{"compound": "amorphous In-Ga-O with In:Ga = 1:5", "system": "Ga atom (neighbours O at 1.82, 1.87, 1.88 and 1.89 Å; nearest metal Ga at 2.89 Å; 6.57 Å from the defect) at an O vacancy holding one H (charge 0; as H on metal; the missing O was bonded to 1 In and 2 Ga; nearest metals Ga at 1.8 Å, Ga at 2.2 Å, In at 2.2 Å, Ga at 2.9 Å and Ga at 3.3 Å)", "method": "LAK on r2SCAN geometries", "remark": "not checked against measurements; a learned potential made the glass; it may ionize in a larger cell; the isotropic part lacks core polarization; this form is never the stable one in HSE06", "isotropic ⁶⁹Ga hyperfine coupling [MHz]": 120, "principal ⁶⁹Ga hyperfine value (smallest in size) [MHz]": 117, "principal ⁶⁹Ga hyperfine value (middle in size) [MHz]": 117, "principal ⁶⁹Ga hyperfine value (largest in size) [MHz]": 126}
{"compound": "amorphous Ga-Zn-O with Ga:Zn = 5:1", "system": "Ga atom (neighbours O at 1.86, 1.92, 1.92, 2.04 and 2.13 Å; nearest metal Ga at 3.01 Å; 4.83 Å from the defect) at an O vacancy with two H 2.3 and 2.4 Å away (charge +1; as H2; the missing O was bonded to 3 Ga; the metals nearest to the vacant site are Ga at 1.7 Å, Ga at 2.6 Å, Ga at 2.8 Å, Ga at 2.9 Å and Ga at 3.4 Å)", "method": "LAK on r2SCAN geometries", "remark": "not checked against measurements; a learned potential made the glass; the isotropic part lacks core polarization; this form is never the stable one in HSE06", "isotropic ⁶⁹Ga hyperfine coupling [MHz]": 61.7, "principal ⁶⁹Ga hyperfine value (smallest in size) [MHz]": 59.5, "principal ⁶⁹Ga hyperfine value (middle in size) [MHz]": 59.8, "principal ⁶⁹Ga hyperfine value (largest in size) [MHz]": 65.9}
{"compound": "amorphous Ga-Zn oxide (Ga:Zn = 1:1)", "system": "Ga atom (neighbours O at 1.81, 1.88, 1.89, 2.04 and 2.08 Å; nearest metal Ga at 2.87 Å; 4.92 Å from the defect) at an O vacancy holding one H (charge 0; as H on metal; the missing O was bonded to 2 Ga and 1 Zn; nearest metals Ga at 1.7 Å, Ga at 1.9 Å, Zn at 2.3 Å, Zn at 3.0 Å and Zn at 3.3 Å)", "method": "LAK on r2SCAN geometries", "remark": "not checked against measurements; a learned potential made the glass; it may ionize in a larger cell; the isotropic part lacks core polarization; this form is never the stable one in HSE06", "isotropic ⁶⁹Ga hyperfine coupling [MHz]": 156, "principal ⁶⁹Ga hyperfine value (smallest in size) [MHz]": 152, "principal ⁶⁹Ga hyperfine value (middle in size) [MHz]": 152, "principal ⁶⁹Ga hyperfine value (largest in size) [MHz]": 165}
{"compound": "amorphous In-Ga oxide (In:Ga = 1:1)", "system": "Ga atom (neighbours O at 1.84, 1.85, 1.86 and 1.91 Å; nearest metal In at 2.92 Å; 3.78 Å from the defect) at an O vacancy holding one H (charge 0; as H on metal; the missing O was bonded to 1 In and 2 Ga; nearest metals Ga at 2.0 Å, Ga at 2.3 Å, In at 2.4 Å, In at 2.7 Å and In at 3.5 Å)", "method": "LAK on r2SCAN geometries", "remark": "not checked against measurements; a learned potential made the glass; the isotropic part lacks core polarization; this form is never the stable one in HSE06", "isotropic ⁶⁹Ga hyperfine coupling [MHz]": 79.8, "principal ⁶⁹Ga hyperfine value (smallest in size) [MHz]": 74.9, "principal ⁶⁹Ga hyperfine value (middle in size) [MHz]": 75.2, "principal ⁶⁹Ga hyperfine value (largest in size) [MHz]": 89.3}
{"compound": "amorphous indium gallium zinc oxide with an atomic ratio of In:Ga:Zn = 2:3:1", "system": "Ga atom (neighbours O at 1.82, 1.86 and 1.87 Å; nearest metal Zn at 2.97 Å; 1.9 Å from the defect) with the most spin in its sphere at an O vacancy holding one H (charge 0; as H on metal; the missing O was bonded to 1 In, 2 Ga and 1 Zn; nearest metals Ga at 1.9 Å, Zn at 2.1 Å, Ga at 2.5 Å, In at 2.7 Å and Ga at 3.3 Å)", "method": "LAK on r2SCAN geometries", "remark": "not checked against measurements; a learned potential made the glass; it may ionize in a larger cell; the isotropic part lacks core polarization; this form is never the stable one in HSE06", "isotropic ⁶⁹Ga hyperfine coupling [MHz]": 1563, "principal ⁶⁹Ga hyperfine value (smallest in size) [MHz]": 1511, "principal ⁶⁹Ga hyperfine value (middle in size) [MHz]": 1514, "principal ⁶⁹Ga hyperfine value (largest in size) [MHz]": 1665}
{"compound": "amorphous indium gallium zinc oxide with an atomic ratio of In:Ga:Zn = 1:4:1", "system": "Ga atom (neighbours O at 1.93, 1.99, 2.03 and 2.05 Å; H at 1.82 Å; nearest metal Ga at 2.97 Å; 1.67 Å from the defect) at an O vacancy holding one H (charge 0; as H on metal; the missing O was bonded to 2 Ga; nearest metals Ga at 1.7 Å, Ga at 2.1 Å, Ga at 2.7 Å, Zn at 2.8 Å and Zn at 3.1 Å)", "method": "HSE06 on r2SCAN geometries", "remark": "not checked against measurements; a learned potential made the glass; it may ionize in a larger cell; this method's Ga and In couplings were 30 to 70% too small in two measured radicals; the isotropic part lacks core polarization; this form is never the stable one in HSE06", "isotropic ⁶⁹Ga hyperfine coupling [MHz]": 851, "principal ⁶⁹Ga hyperfine value (smallest in size) [MHz]": 813, "principal ⁶⁹Ga hyperfine value (middle in size) [MHz]": 820, "principal ⁶⁹Ga hyperfine value (largest in size) [MHz]": 921}
{"compound": "amorphous indium gallium zinc oxide with an atomic ratio of In:Ga:Zn = 1:3:2", "system": "Ga atom (neighbours O at 1.88, 1.88 and 1.90 Å; nearest metal Zn at 2.98 Å; 2.13 Å from the defect) with the most spin in its sphere at an O vacancy holding one H (charge 0; as H on metal; the missing O was bonded to 2 Ga and 1 Zn; nearest metals Ga at 2.0 Å, Zn at 2.0 Å, Ga at 2.1 Å, Ga at 3.4 Å and Zn at 3.9 Å)", "method": "r2SCAN", "remark": "not checked against measurements; a learned potential made the glass; this method's Ga and In couplings were 30 to 70% too small in two measured radicals; the isotropic part lacks core polarization; this form is never the stable one in HSE06", "isotropic ⁶⁹Ga hyperfine coupling [MHz]": 3920, "principal ⁶⁹Ga hyperfine value (smallest in size) [MHz]": 3833, "principal ⁶⁹Ga hyperfine value (middle in size) [MHz]": 3834, "principal ⁶⁹Ga hyperfine value (largest in size) [MHz]": 4092}
{"compound": "amorphous Ga-Zn-O with Ga:Zn = 1:2", "system": "Ga atom (neighbours O at 1.87, 1.89 and 1.90 Å; nearest metal Zn at 2.77 Å; 1.71 Å from the defect) with the most spin in its sphere at an O vacancy holding one H (charge 0; as H on metal; the missing O was bonded to 2 Ga and 1 Zn; nearest metals Ga at 1.7 Å, Ga at 2.0 Å, Zn at 2.1 Å, Zn at 2.5 Å and Zn at 3.4 Å)", "method": "LAK on r2SCAN geometries", "remark": "not checked against measurements; a learned potential made the glass; the isotropic part lacks core polarization; this form is never the stable one in HSE06", "isotropic ⁶⁹Ga hyperfine coupling [MHz]": 2223, "principal ⁶⁹Ga hyperfine value (smallest in size) [MHz]": 2155, "principal ⁶⁹Ga hyperfine value (middle in size) [MHz]": 2155, "principal ⁶⁹Ga hyperfine value (largest in size) [MHz]": 2360}